Sc₅Sb₄Se [Immm] was studied in r²SCAN+SOC, where its density of states N(E) averaged over approximately EF ± 0.4 eV equals 0.291 states/eV per atom.
Within HSE03, Ge substituting for Si in Ta₅B₂Si [Fmmm] (sublattice concentration 1/4) is found to have a density of states N(E) averaged over approximately EF ± 0.4 eV of 0.267 states/eV per atom.
A neutral Sn vacancy (site 1 of 2) in MgIn12Sn3 [P4/mmm] (32-atom cell) was studied in r²SCAN, where its density of states N(E) averaged over approximately EF ± 0.4 eV equals 0.422 states/eV per atom.
A neutral S-on-Tl antisite (6-fold site) in Pd3Tl2S2 [R-3m] (28-atom cell) was studied in HSE12s, where its density of states N(E) averaged over approximately EF ± 0.4 eV equals 0.361 states/eV per atom.